Computed values

Q: What does PBEsol on r2SCAN geometries give for Ta-site Si in TaC [Fm-3m, No. 225] (Δμ_i ≤ 0 and vacancy E_f ≥ 0 as the only bounds on the rich limits, no limits from other compounds) (remark: not checked against measurements)?
A: The dissolution energy of Si from bulk Si (Ta-rich) is 2.29 eV and the dissolution energy of Si from bulk Si (C-rich) is 1.87 eV.